Relaxed structures from a DFT study of an O vacancy near the interface of nitrided SiO2 on 4H-SiC(11-20)

They can include metastable forms and reference structures, such as a clean host or a free molecule. Learned potentials proposed many of the starting structures, and made any amorphous part.

A periodic cell (C136H8N24O119Si214, charge +2), relaxed in HSE06:
501
Lattice="10.6618 10.0772 0 -10.6618 10.0772 0 0.2082 1.0451 27.3764" pbc="T T T"
Si -8.034 10.245 0.614
Si 2.628 10.234 0.606
C -7.945 12.203 0.587
C 2.722 12.196 0.57
Si 0.947 12.949 0.645
Si 0.944 2.874 0.655
Si -0.72 5.379 0.681
Si -4.466 7.807 0.724
Si 6.202 7.808 0.716
C -4.364 9.681 0.723
C 6.305 9.682 0.708
Si -2.654 10.474 0.747
Si 8.018 10.475 0.716
Si -0.713 15.457 0.685
Si 4.588 5.278 0.8
Si 0.934 7.831 0.784
Si -4.406 12.921 0.806
Si 6.264 12.919 0.798
Si 4.587 15.349 0.788
Si 0.938 17.914 0.777
N -4.455 4.593 0.913
N 0.864 4.634 0.865
N -6.034 7.023 0.922
N 4.632 7.027 0.922
N -0.652 7.125 0.916
N -9.658 9.598 0.871
N 1.002 9.592 0.868
N -2.824 12.219 0.935
N 7.849 12.218 0.925
N -4.456 14.67 0.918
N 0.87 14.71 0.862
N -0.646 17.204 0.912
C 0.036 2.118 2.148
C -1.733 4.657 2.128
C -7.047 9.648 2.141
C 3.618 9.647 2.133
C 0.036 12.194 2.14
C -1.731 14.735 2.13
Si 0.073 0.229 2.182
Si -1.755 2.766 2.186
C 3.575 4.631 2.236
Si -3.503 5.273 2.207
Si 1.811 5.262 2.21
C 1.875 7.142 2.23
C -3.459 7.16 2.165
C 7.207 7.161 2.16
Si -7.016 7.74 2.216
Si 3.647 7.741 2.214
Si -1.684 7.787 2.19
C -1.704 9.689 2.171
C 8.962 9.691 2.154
Si -5.292 10.33 2.217
Si 0.071 10.304 2.179
Si 5.376 10.329 2.205
Si -7.087 12.812 2.219
Si -1.756 12.845 2.186
Si 3.578 12.808 2.205
C 3.577 14.706 2.227
Si 1.814 15.339 2.207
Si -3.5 15.351 2.208
C 1.875 17.219 2.225
Si -1.68 17.866 2.185
C -5.325 12.211 2.267
C 5.343 12.211 2.258
Si 0.912 2.739 3.731
Si -0.846 5.271 3.725
Si -4.368 7.786 3.739
Si 6.298 7.786 3.733
C -4.381 9.679 3.746
C 0.935 9.674 3.747
C 6.285 9.678 3.735
Si -7.948 10.283 3.72
Si -2.599 10.314 3.741
Si 2.717 10.283 3.71
Si 8.066 10.314 3.731
C -7.976 12.181 3.745
C 2.689 12.182 3.73
Si 0.914 12.817 3.722
Si -0.843 15.349 3.724
C -4.382 4.648 3.767
C 0.927 4.631 3.755
Si 4.489 5.262 3.767
C -6.147 7.163 3.776
C -0.834 7.171 3.758
C 4.517 7.162 3.773
Si 0.954 7.781 3.756
C -9.727 9.674 3.752
C -2.605 12.216 3.761
C 8.06 12.216 3.76
Si -4.396 12.832 3.774
Si 6.268 12.832 3.769
C -4.382 14.725 3.768
C 0.93 14.71 3.752
Si 4.49 15.339 3.763
C -0.832 17.25 3.755
Si 0.955 17.858 3.755
Si 0.056 0.226 5.288
C 0.045 2.119 5.287
Si -1.728 2.748 5.293
C -1.729 4.637 5.275
C 3.597 4.625 5.296
Si -3.502 5.27 5.291
Si 1.82 5.26 5.283
C -3.491 7.165 5.286
C 1.839 7.156 5.289
C 7.174 7.164 5.28
Si -7.046 7.783 5.295
Si -1.718 7.787 5.286
Si 3.617 7.783 5.287
C -7.053 9.673 5.28
C -1.723 9.676 5.285
C 3.612 9.672 5.265
C 8.942 9.676 5.281
Si -5.275 10.303 5.284
Si 0.055 10.304 5.281
Si 5.391 10.303 5.274
C -5.288 12.197 5.305
C 0.044 12.198 5.277
C 5.378 12.197 5.296
Si -7.069 12.813 5.285
Si -1.728 12.827 5.289
Si 3.596 12.814 5.271
C -1.727 14.716 5.274
C 3.6 14.705 5.292
Si -3.501 15.348 5.288
Si 1.824 15.338 5.281
C 1.839 17.235 5.292
Si -1.715 17.865 5.285
Si 0.934 2.741 6.821
C -4.393 4.636 6.828
C 0.934 4.629 6.824
Si -0.839 5.266 6.81
Si 4.491 5.262 6.818
C -6.163 7.16 6.837
C -0.831 7.16 6.822
C 4.502 7.157 6.826
Si -4.388 7.784 6.816
Si 0.945 7.783 6.811
Si 6.278 7.786 6.809
C -9.719 9.671 6.837
C -4.392 9.674 6.833
C 0.942 9.671 6.825
C 6.275 9.673 6.821
Si -7.946 10.3 6.824
Si -2.615 10.306 6.818
Si 2.718 10.303 6.805
Si 8.052 10.306 6.818
C -7.951 12.194 6.841
C -2.622 12.2 6.831
C 2.712 12.196 6.817
C 8.045 12.199 6.835
Si -4.397 12.824 6.828
Si 0.937 12.821 6.807
Si 6.268 12.823 6.824
C -4.394 14.711 6.826
C 0.938 14.709 6.821
Si -0.833 15.345 6.807
Si 4.493 15.34 6.82
C -0.827 17.238 6.823
Si 0.947 17.859 6.82
Si 1.821 5.263 8.346
C 1.836 7.156 8.342
C 7.17 7.16 8.348
Si -1.724 7.782 8.346
Si 3.61 7.784 8.347
C 0.044 12.195 8.349
Si -3.499 15.346 8.34
Si 1.83 15.34 8.347
Si -1.716 17.861 8.349
C 0.051 2.115 8.371
Si -1.728 2.741 8.367
C -1.73 4.63 8.353
C 3.597 4.629 8.359
Si -3.504 5.264 8.353
C -3.499 7.161 8.355
Si -7.052 7.781 8.367
C -7.058 9.674 8.38
C -1.727 9.672 8.36
C 3.608 9.672 8.351
C 8.942 9.672 8.365
Si -5.283 10.302 8.365
Si 0.051 10.303 8.357
Si 5.385 10.306 8.351
C -5.29 12.196 8.377
C 5.38 12.198 8.361
Si -7.063 12.821 8.373
Si -1.729 12.823 8.353
Si 3.603 12.821 8.35
C -1.727 14.711 8.35
C 3.603 14.71 8.356
C 1.837 17.235 8.356
Si 0.056 20.377 8.374
Si 0.926 2.737 9.907
C -4.395 4.632 9.891
C 0.93 4.623 9.887
Si -0.849 5.256 9.883
Si 4.495 5.27 9.868
C -6.158 7.162 9.912
C -0.831 7.153 9.878
C 4.51 7.16 9.887
Si -4.385 7.779 9.886
Si 0.946 7.779 9.862
Si 6.285 7.792 9.873
C -9.714 9.666 9.935
C -4.393 9.674 9.916
C 0.94 9.668 9.908
C 6.277 9.675 9.895
Si -7.941 10.292 9.926
Si -2.614 10.303 9.892
Si 2.719 10.301 9.886
Si 8.056 10.302 9.9
C -2.627 12.197 9.902
C 2.709 12.194 9.892
C 8.046 12.194 9.917
Si -4.394 12.827 9.887
Si 0.934 12.816 9.877
Si 6.265 12.819 9.893
C -4.395 14.712 9.88
C 0.938 14.705 9.883
Si -0.833 15.341 9.876
Si 4.494 15.338 9.885
C -0.821 17.235 9.885
Si 0.956 17.853 9.887
C -7.951 12.191 9.95
C -1.747 4.618 11.431
C 3.608 4.642 11.418
Si -3.524 5.255 11.424
Si 1.817 5.257 11.399
C -3.496 7.164 11.419
C 1.842 7.159 11.382
C 7.18 7.178 11.409
Si -1.712 7.779 11.402
Si 3.621 7.791 11.406
C -1.736 9.674 11.433
C 3.607 9.675 11.433
Si 0.044 10.295 11.446
Si 5.395 10.302 11.43
C 0.039 12.189 11.411
C 5.378 12.198 11.43
Si -1.727 12.817 11.421
Si 3.589 12.816 11.428
C -1.737 14.708 11.422
C 3.614 14.709 11.418
Si 1.833 15.322 11.409
Si -3.498 15.369 11.379
C 1.849 17.231 11.416
Si -1.692 17.866 11.414
C 0.059 2.107 11.46
Si -1.745 2.723 11.466
Si -7.033 7.765 11.459
C -7.05 9.676 11.495
C 8.942 9.678 11.451
Si -5.269 10.292 11.452
C -5.289 12.197 11.469
Si -7.058 12.841 11.46
Si 0.061 20.363 11.482
Si -0.836 5.264 12.928
Si 4.482 5.32 12.922
C -0.791 7.151 12.924
Si 0.961 7.788 12.909
Si -4.336 12.878 12.898
C -4.395 14.742 12.936
C 0.925 14.676 12.949
Si -0.812 15.349 12.926
C -0.774 17.233 12.948
Si 0.877 2.706 13.031
C 0.92 4.604 12.951
C -6.107 7.131 13.025
C 4.545 7.172 12.972
Si -4.344 7.746 12.986
Si 6.317 7.781 12.968
C -4.36 9.682 13.038
C 0.926 9.665 13.039
C 6.293 9.67 13.005
Si -2.57 10.28 13.002
Si 2.685 10.308 12.959
Si 8.071 10.277 13.018
C -2.622 12.192 13.009
C 2.659 12.184 12.982
C 8.016 12.178 13.046
Si 0.894 12.775 12.967
Si 6.234 12.797 12.994
C 6.258 14.695 12.994
Si 4.473 15.313 12.982
Si 1.003 17.836 12.973
Si -7.942 10.279 13.053
C 0.961 19.733 13.096
C -7.961 12.193 13.153
N 1.959 7.11 14.171
N 2.019 17.139 14.235
N -0.089 1.987 14.333
N 3.464 4.694 14.272
N -3.341 7.099 14.28
N -1.658 9.563 14.345
N -0.082 12.062 14.287
N 5.211 12.147 14.289
N 3.472 14.631 14.28
N -3.351 17.166 14.278
Si -3.427 5.33 14.434
Si 1.822 5.404 14.357
Si -1.727 7.792 14.405
Si 3.533 7.798 14.407
C 3.59 9.645 14.441
N 9.007 9.555 14.359
Si 5.302 10.377 14.439
N -5.293 12.371 14.434
Si 3.604 12.872 14.432
Si -6.988 13.096 14.433
Si -3.408 15.418 14.38
Si 1.876 15.398 14.387
Si -1.726 17.866 14.427
Si -1.678 2.748 14.533
C -1.663 4.651 14.519
Si -7.056 7.71 14.52
Si -5.288 10.34 14.49
Si -0.057 10.314 14.541
Si -1.635 12.837 14.486
C -1.661 14.731 14.512
C -6.993 9.627 14.55
Si -0.065 20.383 14.571
H 3.062 9.986 15.339
H -7.524 9.959 15.452
O -4.3 14.743 15.608
O -4.227 4.797 15.723
O 0.912 5.152 15.699
O -1.008 7.108 15.709
H -2.263 12.337 15.731
O 0.903 15.196 15.697
O -1.013 17.169 15.728
O 4.041 7.168 15.8
O 6.04 9.855 15.776
H 8.413 12.34 15.807
Si -0.697 5.5 15.88
O -6.481 7.085 15.909
O -4.49 10.274 15.87
O 2.964 12.429 15.882
Si -4.863 13.293 15.944
Si -0.685 15.562 15.895
O 0.463 9.925 16.058
O 0.495 19.981 16.068
O -6.561 13.238 16.304
O 4.051 14.454 16.985
Si 5.663 14.628 17.094
Si 6.278 9.408 17.291
O -4.115 12.825 17.264
Si 3.131 13.179 17.327
O -1.149 5.072 17.362
Si 4.335 7.006 17.357
Si -4.487 9.835 17.426
O -1.153 15.128 17.373
Si -5.995 7.098 17.461
O 7.859 9.335 17.549
O 4.455 5.394 17.606
O -5.155 8.437 17.621
O 5.6 7.969 17.656
Si 0.475 9.976 17.696
O 6.267 13.28 17.738
Si 0.696 20.117 17.69
Si -6.932 14.069 17.819
O 0.903 1.546 17.942
O -4.935 5.949 17.89
O -2.961 9.883 17.875
O 1.717 13.532 17.984
O 2.18 3.818 18.098
O -8.63 9.282 18.201
O 5.756 10.606 18.223
O 0.163 11.474 18.182
O 3.106 7.345 18.319
O 1.918 9.582 18.317
O -5.356 10.879 18.301
O -0.624 9.017 18.413
O 3.938 12.329 18.443
O 3.406 17.185 18.46
Si 5.53 12.139 18.638
O -0.509 19.542 18.603
Si -4.801 12.338 18.679
Si 1.184 2.784 18.92
Si -0.768 5.012 18.929
O -6.078 13.287 18.928
Si 8.582 9.43 18.993
Si 0.774 12.708 19.018
Si -0.858 15.121 18.963
Si -2.075 9.271 19.082
O -0.205 3.528 19.237
O 0.416 6.062 19.276
Si -7.867 8.348 19.3
Si 2.664 8.533 19.307
O 0.401 16.084 19.307
O -0.485 13.624 19.429
O -2.798 7.917 19.597
O -2.12 15.666 19.823
O -2.65 18.24 19.815
O -2.034 5.402 19.867
O 8.203 10.736 19.867
O -3.776 12.349 19.885
O -6.637 9.115 20.001
O 4.003 9.112 19.985
O 6.113 12.358 20.119
O -2.06 10.359 20.283
O 1.65 12.282 20.294
O -8.739 12.404 20.259
O 1.696 7.968 20.476
O 1.805 17.91 20.467
Si -2.288 6.811 20.668
Si 0.596 6.817 20.706
Si 0.671 16.805 20.739
Si -2.216 17.009 20.753
Si 7.102 11.334 20.906
Si -3.24 11.237 20.962
O -0.848 7.404 21.148
O -0.731 17.435 21.25
O -4.479 10.229 21.276
Si 4.541 9.718 21.394
Si -6.04 9.768 21.352
O 6.112 10.141 21.412
O 3.652 11.038 21.601
O -6.868 11.119 21.599
Si 2.294 11.881 21.71
Si -8.226 11.952 21.713
O 0.972 5.736 21.849
O -3.266 6.622 21.925
O 1.054 15.737 21.889
O 7.935 12.125 22.043
O -3.211 16.754 21.988
O -2.609 12.065 22.183
O -9.402 11.09 22.428
O 4.29 8.6 22.527
O -6.288 8.688 22.518
O 1.161 11.019 22.482
O -1.033 4.146 22.627
O -7.858 13.219 22.644
O 2.706 13.159 22.621
O -0.974 14.203 22.681
O -3.648 14.339 22.911
O 6.95 14.343 22.931
Si -2.4 3.313 23.009
Si 0.151 5.164 23.132
Si -2.339 13.392 23.079
Si -3.847 5.848 23.248
Si 0.211 15.22 23.179
Si -3.811 15.918 23.26
O 5.312 6.331 23.529
O -5.37 6.377 23.525
Si 4.931 7.901 23.833
Si -5.706 7.953 23.828
O -0.462 6.373 23.98
Si -9.628 10.88 24.024
O -0.42 16.439 24.004
O 1.218 4.527 24.145
O 6.384 8.541 24.065
O -4.242 8.565 24.061
Si 1.009 10.839 24.08
Si 2.354 3.403 24.176
Si 2.36 13.429 24.18
O 1.256 14.588 24.217
O -0.543 10.774 24.446
O 10.136 10.789 24.366
O -8.781 9.612 24.516
O 1.863 9.568 24.548
O 8.528 12.865 24.52
O -2.961 6.043 24.599
O -2.112 12.902 24.609
O -2.937 16.088 24.619
O 1.674 12.116 24.816
O -8.996 12.156 24.787
O 7.57 10.517 24.996
O -1.764 18.345 25.038
Si -1.558 6.683 25.106
O 3.988 8.23 25.117
O -6.661 8.284 25.101
O -1.759 8.283 25.065
O -3.103 10.544 25.05
O 3.63 13.795 25.091
O -7.068 13.852 25.117
Si -1.537 16.749 25.109
Si 7.437 8.933 25.196
Si -3.215 8.954 25.218
Si -1.779 11.445 25.22
Si 8.886 11.428 25.159
Si -7.831 9.203 25.758
Si 2.83 9.164 25.775
O -1.137 6.133 26.573
O -3.751 8.406 26.633
O 6.922 8.405 26.627
O -7.288 10.509 26.617
O 3.377 10.477 26.621
Si -6.624 14.073 26.648
Si 4.05 14.056 26.626
O -1.13 16.212 26.582
O 9.156 11.419 26.749
H 0.417 3.605 26.793
O 1.888 8.354 26.812
O -1.495 11.414 26.803
O 5.598 13.538 26.849
H 0.414 13.685 26.787
O 1.887 18.463 26.789
O 4.11 5.619 26.872
O -5.078 13.545 26.857
O 4.116 15.682 26.856
H -4.695 11.075 27.211
H 5.969 11.07 27.197

A periodic cell (C136H8N24O119Si214, charge +1, net moment 1 μB), relaxed in HSE06:
501
Lattice="10.6618 10.0772 0 -10.6618 10.0772 0 0.2082 1.0451 27.3764" pbc="T T T"
Si -8.033 10.247 0.619
Si 2.633 10.248 0.618
C -7.943 12.209 0.587
C 2.721 12.209 0.592
Si 0.946 2.883 0.659
Si -0.712 5.39 0.692
Si -4.462 7.819 0.728
Si 6.2 7.818 0.731
C -4.36 9.693 0.718
C 6.302 9.693 0.724
Si -2.649 10.487 0.733
Si 8.012 10.489 0.74
Si 0.949 12.961 0.661
Si -0.714 15.466 0.69
Si 4.588 5.286 0.802
Si 0.942 7.842 0.788
Si -4.402 12.932 0.806
Si 6.26 12.933 0.816
Si 4.589 15.365 0.807
Si 0.936 17.92 0.795
N -4.454 4.605 0.926
N 0.871 4.644 0.872
N -6.032 7.038 0.931
N 4.63 7.037 0.93
N -0.645 7.137 0.918
N -9.659 9.604 0.876
N 1.007 9.604 0.872
N -2.818 12.231 0.934
N 7.842 12.233 0.942
N -4.454 14.683 0.922
N 0.87 14.722 0.873
N -0.65 17.213 0.922
C -1.73 4.67 2.137
C -7.045 9.659 2.144
C 3.618 9.658 2.146
C -1.731 14.747 2.135
Si 0.072 0.239 2.189
C 0.035 2.129 2.152
Si -1.755 2.779 2.197
C 3.578 4.641 2.238
Si -3.499 5.286 2.218
Si 1.815 5.273 2.218
C -3.455 7.172 2.168
C 1.877 7.153 2.236
C 7.206 7.172 2.172
Si -7.015 7.753 2.225
Si -1.679 7.799 2.192
Si 3.648 7.752 2.225
C -1.7 9.703 2.162
C 8.959 9.703 2.169
Si -5.288 10.341 2.214
Si 0.074 10.316 2.185
Si 5.374 10.341 2.222
C 0.037 12.206 2.15
Si -7.085 12.821 2.219
Si 3.577 12.822 2.225
Si -1.755 12.856 2.192
C 3.577 14.719 2.242
Si -3.5 15.362 2.216
Si 1.813 15.351 2.22
C 1.875 17.231 2.241
Si -1.682 17.877 2.197
C -5.321 12.223 2.265
C 5.34 12.223 2.275
Si 0.913 2.752 3.735
Si -0.843 5.284 3.733
Si -4.364 7.798 3.742
Si 6.297 7.798 3.748
C -4.377 9.691 3.74
Si -7.947 10.296 3.722
Si -2.595 10.326 3.739
Si 2.717 10.295 3.723
Si 8.065 10.326 3.746
C -7.975 12.194 3.741
C 2.688 12.194 3.746
Si 0.913 12.829 3.735
Si -0.844 15.361 3.734
C 0.93 4.644 3.761
C -4.381 4.66 3.777
Si 4.492 5.274 3.774
C -6.144 7.175 3.781
C -0.831 7.184 3.761
C 4.518 7.175 3.782
Si 0.957 7.793 3.763
C -9.728 9.687 3.757
C 0.937 9.686 3.753
C 6.284 9.691 3.751
C -2.602 12.229 3.764
C 8.058 12.228 3.77
Si -4.394 12.845 3.776
Si 6.267 12.844 3.785
C -4.38 14.739 3.775
C 0.929 14.722 3.762
Si 4.491 15.352 3.776
C -0.833 17.262 3.765
Si 0.955 17.871 3.768
Si 0.054 0.24 5.294
C 0.043 2.133 5.287
Si -1.729 2.762 5.302
C 3.6 4.64 5.3
C -1.728 4.651 5.281
Si -3.501 5.283 5.299
Si 1.824 5.272 5.291
C -3.488 7.177 5.285
C 1.841 7.17 5.296
C 7.173 7.179 5.293
Si -7.045 7.797 5.298
Si -1.714 7.8 5.29
Si 3.618 7.796 5.3
C -7.052 9.686 5.274
C -1.72 9.689 5.283
C 3.612 9.685 5.278
C 8.94 9.69 5.292
Si -5.272 10.317 5.278
Si 0.057 10.316 5.29
Si 5.39 10.316 5.291
C -5.286 12.211 5.299
C 0.045 12.21 5.287
C 5.375 12.21 5.314
Si -7.067 12.827 5.282
Si -1.727 12.839 5.297
Si 3.595 12.827 5.287
C -1.727 14.729 5.282
C 3.598 14.717 5.302
Si -3.5 15.362 5.301
Si 1.822 15.351 5.293
C 1.839 17.248 5.3
Si -1.716 17.878 5.297
Si 0.934 2.756 6.821
C -4.394 4.647 6.835
C 0.937 4.644 6.827
Si -0.835 5.28 6.816
Si 4.494 5.276 6.829
C -6.16 7.172 6.835
C -0.826 7.173 6.824
C 4.503 7.172 6.838
Si -4.385 7.799 6.815
Si 0.949 7.795 6.822
Si 6.277 7.799 6.825
C -9.721 9.685 6.837
C -4.388 9.687 6.818
C 0.945 9.685 6.834
C 6.272 9.689 6.838
Si -7.946 10.316 6.818
Si -2.611 10.32 6.819
Si 2.719 10.315 6.821
Si 8.049 10.32 6.83
C -7.952 12.209 6.825
C -2.619 12.214 6.835
C 2.712 12.208 6.832
C 8.04 12.213 6.843
Si -4.396 12.839 6.828
Si 0.936 12.833 6.821
Si 6.265 12.837 6.845
C -4.391 14.728 6.836
C 0.936 14.722 6.83
Si -0.836 15.358 6.82
Si 4.491 15.354 6.829
C -0.83 17.253 6.833
Si 0.946 17.874 6.827
C -3.492 7.172 8.348
Si -5.279 10.32 8.347
C 0.042 2.131 8.363
Si -1.732 2.758 8.373
C -1.728 4.645 8.357
C 3.603 4.646 8.362
Si -3.501 5.279 8.356
Si 1.829 5.276 8.354
C 1.84 7.17 8.352
C 7.167 7.178 8.363
Si -7.052 7.798 8.362
Si -1.717 7.796 8.35
Si 3.613 7.795 8.366
C -7.057 9.687 8.361
C -1.72 9.686 8.358
C 3.608 9.685 8.369
C 8.936 9.688 8.374
Si 0.055 10.315 8.37
Si 5.381 10.318 8.374
C -5.287 12.214 8.358
C 0.047 12.208 8.361
C 5.373 12.212 8.392
Si -7.063 12.834 8.361
Si -1.729 12.835 8.367
Si 3.598 12.835 8.368
C -1.728 14.725 8.36
C 3.599 14.723 8.365
Si -3.501 15.36 8.364
Si 1.823 15.355 8.358
C 1.835 17.249 8.359
Si -1.72 17.875 8.362
Si 0.051 20.393 8.376
Si 0.928 2.751 9.896
C -4.396 4.647 9.895
C 0.937 4.639 9.888
Si -0.836 5.274 9.885
Si 4.498 5.277 9.889
C -6.152 7.174 9.899
C -0.821 7.169 9.88
C 4.51 7.175 9.906
Si -4.378 7.803 9.874
Si 0.956 7.791 9.88
Si 6.281 7.802 9.896
C -9.722 9.682 9.927
C -4.386 9.687 9.875
C 0.947 9.682 9.922
C 6.271 9.694 9.922
Si -7.944 10.312 9.904
Si -2.609 10.318 9.892
Si 2.721 10.31 9.909
Si 8.05 10.319 9.912
C -7.956 12.207 9.904
C -2.623 12.211 9.907
C 2.709 12.208 9.915
C 8.033 12.212 9.924
Si -4.399 12.839 9.888
Si 0.926 12.829 9.897
Si 6.262 12.84 9.922
C -4.391 14.73 9.901
C 0.93 14.718 9.894
Si -0.847 15.351 9.896
Si 4.493 15.359 9.887
C -0.829 17.248 9.895
Si 0.95 17.87 9.889
C 0.032 2.124 11.434
C -1.738 4.642 11.43
C 3.621 4.649 11.421
Si -3.505 5.298 11.404
Si 1.84 5.26 11.41
C -3.481 7.185 11.401
C 1.852 7.169 11.399
C 7.168 7.194 11.434
Si -7.033 7.794 11.435
Si -1.695 7.801 11.407
Si 3.63 7.787 11.444
C -7.05 9.685 11.446
C -1.722 9.69 11.432
Si -5.264 10.317 11.405
C -5.283 12.218 11.416
C 0.036 12.202 11.432
Si -7.071 12.832 11.437
Si 3.579 12.846 11.444
C -1.75 14.717 11.439
C 3.609 14.73 11.425
Si 1.82 15.344 11.417
Si -3.522 15.363 11.441
C 1.847 17.247 11.409
Si -1.703 17.877 11.428
Si -1.743 2.752 11.456
C 3.613 9.687 11.463
C 8.929 9.695 11.458
Si 0.052 10.304 11.467
Si 5.39 10.32 11.461
C 5.365 12.222 11.506
Si -1.753 12.82 11.456
Si 0.051 20.383 11.477
C 0.942 4.613 12.947
Si -0.791 5.287 12.918
C -0.77 7.17 12.931
Si 0.994 7.782 12.944
C -4.366 9.681 12.941
Si -0.835 15.357 12.943
Si 0.898 2.708 12.986
Si 4.471 5.269 12.987
C -6.108 7.162 12.995
C 4.549 7.164 13.017
Si -4.34 7.788 12.957
Si 6.311 7.79 13
C 6.285 9.728 13.048
Si -7.952 10.315 12.991
Si -2.59 10.292 12.999
Si 2.699 10.318 12.99
Si 8.082 10.306 13.031
C -7.998 12.197 12.996
C -2.65 12.197 13.033
C 2.67 12.203 13.005
Si -4.422 12.836 12.974
Si 0.869 12.792 12.993
Si 6.275 12.901 12.998
C -4.405 14.73 13.017
C 0.914 14.697 12.961
C 6.268 14.761 12.978
Si 4.464 15.369 12.971
C -0.775 17.244 12.951
Si 0.994 17.866 12.958
C 0.951 9.672 13.069
C 8.016 12.215 13.06
C 0.949 19.747 13.072
N 2.003 7.095 14.203
N -5.453 12.198 14.245
N 2.012 17.186 14.223
N -0.07 1.988 14.309
N 3.475 4.586 14.282
N -3.327 7.121 14.257
N -1.646 9.571 14.332
N -0.092 12.073 14.306
N 3.438 14.701 14.282
N -3.342 17.209 14.285
Si -3.352 5.376 14.381
Si 1.882 5.356 14.382
Si -1.712 7.813 14.414
N 9.011 9.578 14.36
Si -5.314 10.438 14.362
Si -7.048 12.902 14.435
Si 1.841 15.467 14.387
Si -1.725 17.888 14.424
Si -1.622 2.78 14.52
C -1.613 4.676 14.493
Si -7.062 7.794 14.465
Si 3.567 7.801 14.468
C -7.006 9.656 14.474
C 3.632 9.699 14.494
Si 5.337 10.416 14.51
Si -1.675 12.836 14.522
Si 3.485 12.97 14.451
C -1.673 14.741 14.528
Si -3.431 15.442 14.468
Si -0.062 10.321 14.559
N 5.268 12.457 14.567
Si -0.046 20.391 14.57
H -7.517 10.014 15.375
H 3.078 10.021 15.383
O -4.31 10.091 15.566
O -4.073 4.734 15.694
O 0.929 5.154 15.703
O -1.001 7.113 15.718
O 0.898 15.24 15.71
O -1.024 17.189 15.733
O 6.175 10.136 15.832
H -2.242 12.345 15.795
H 8.453 12.386 15.791
O -4.19 14.991 15.823
Si -0.666 5.506 15.887
O -6.448 7.21 15.859
O 4.087 7.289 15.9
O -7.634 12.414 15.897
O 2.883 12.458 15.899
Si -0.703 15.579 15.895
O 0.455 9.892 16.07
Si 5.714 13.566 16.108
O 0.477 19.942 16.074
O 4.386 14.218 16.791
O 4.037 4.411 16.928
Si -4.241 9.97 17.146
Si -5.112 15.036 17.148
O 6.393 12.67 17.247
Si 6.475 9.55 17.291
Si -7.439 13.176 17.332
Si 3.248 13.191 17.335
O -1.127 5.046 17.361
Si 4.745 7.037 17.36
Si -5.925 7.458 17.36
O -1.161 15.145 17.375
O 5.956 8.072 17.503
O -4.613 6.491 17.628
O -5.439 8.986 17.594
O -2.826 9.37 17.569
O 8.043 9.614 17.562
Si 0.622 9.913 17.702
Si 0.627 19.941 17.709
O -4.298 11.444 17.754
O 1.82 3.448 18.013
O 0.646 11.462 18.13
O 1.93 13.705 18.069
O 0.436 1.3 18.194
O 2.015 9.219 18.163
O -8.593 9.294 18.179
O -4.439 14.05 18.24
O 5.735 10.433 18.396
O 4.065 12.33 18.441
O -6.538 12.413 18.45
O 3.554 17.266 18.429
O 3.595 7.172 18.486
O -0.537 9.194 18.585
Si 5.651 12.019 18.55
O -0.444 19.101 18.604
Si -4.935 12.576 18.685
Si -0.826 4.967 18.945
Si -0.82 15.066 18.948
Si 0.883 2.596 19.018
Si -2.099 9.306 19.003
Si 8.684 9.319 19.022
Si 0.97 12.762 19.005
O -0.444 3.45 19.35
O 0.44 5.915 19.306
Si -7.818 8.373 19.281
Si 2.827 8.35 19.279
O -0.402 13.547 19.31
O 0.44 16.022 19.301
O -2.708 18.118 19.701
O -2.73 8.026 19.757
O -2.072 5.475 19.852
O -2.405 10.599 19.937
O 6.426 12.402 19.903
O -2.06 15.567 19.866
O -6.644 9.183 20.032
O 3.978 9.195 20.015
O 8.417 10.584 20
O -4.425 12.368 20.185
O -8.924 12.31 20.327
O 1.771 12.397 20.34
O 1.838 7.772 20.422
O 1.85 17.87 20.418
Si 0.683 6.695 20.707
Si -2.216 6.848 20.726
Si 0.685 16.803 20.701
Si -2.208 16.958 20.711
Si 7.247 11.333 20.847
Si -3.484 11.287 20.941
O -0.731 7.342 21.174
O -0.728 17.459 21.167
O 6.152 10.233 21.341
Si -6.098 9.748 21.439
Si 4.586 9.79 21.384
O -4.52 10.139 21.447
O 3.746 11.132 21.648
O -6.948 11.084 21.698
Si -8.321 11.904 21.752
Si 2.372 11.945 21.751
O 1.049 5.667 21.903
O 1.035 15.76 21.889
O -3.184 6.641 21.993
O 7.995 12.144 22.023
O -3.182 16.75 21.974
O -2.649 12.082 22.08
O 4.35 8.675 22.524
O -9.471 11.035 22.495
O 1.225 11.062 22.483
O -1.008 4.152 22.646
O -6.369 8.62 22.558
O -0.988 14.199 22.644
O -7.954 13.195 22.66
O 2.746 13.217 22.676
O 6.975 14.339 22.934
O -3.66 14.35 22.897
Si -2.37 3.316 23.011
Si -2.362 13.38 23.015
Si 0.181 5.15 23.172
Si 0.182 15.226 23.161
Si -3.809 15.929 23.245
Si -3.816 5.84 23.271
O -5.349 6.345 23.54
O 5.318 6.366 23.5
Si 4.954 7.936 23.822
Si -5.724 7.911 23.852
O -0.442 6.376 23.993
O -0.46 16.443 23.98
O -4.268 8.548 24.076
O 6.412 8.553 24.071
Si -9.64 10.84 24.09
Si 1.025 10.864 24.077
Si 2.33 3.371 24.21
O 1.196 4.5 24.232
Si 2.341 13.468 24.218
O 1.211 14.601 24.223
O 10.13 10.749 24.446
O -0.533 10.776 24.417
O -2.128 12.876 24.542
O 8.544 12.856 24.521
O -2.946 6.017 24.635
O -8.778 9.575 24.557
O 1.877 9.595 24.552
O -2.956 16.099 24.622
O -8.996 12.12 24.84
O 1.662 12.141 24.837
O -3.1 10.529 25.024
O 7.561 10.528 25.043
Si -1.544 6.679 25.115
O -6.658 8.238 25.144
O -1.765 8.276 25.056
O 4.003 8.259 25.105
O -7.066 13.832 25.117
O 3.602 13.839 25.13
Si -1.55 16.749 25.112
O -1.762 18.348 25.065
Si -3.224 8.943 25.213
Si 7.444 8.941 25.221
Si -1.783 11.438 25.185
Si 8.882 11.432 25.193
Si -7.82 9.174 25.791
Si 2.844 9.185 25.777
O -1.123 6.141 26.585
O -3.744 8.412 26.64
O 6.916 8.407 26.643
O -7.279 10.491 26.635
O 3.387 10.498 26.629
Si -6.621 14.075 26.646
O -1.125 16.213 26.582
Si 4.045 14.077 26.657
H 0.415 3.619 26.8
O 1.902 8.374 26.813
O -1.507 11.433 26.773
O 9.154 11.446 26.781
H 0.421 13.697 26.799
O 1.893 18.445 26.824
O 4.112 5.623 26.872
O -5.072 13.555 26.857
O 5.592 13.553 26.867
O 4.114 15.702 26.878
H -4.694 11.081 27.205
H 5.967 11.083 27.213
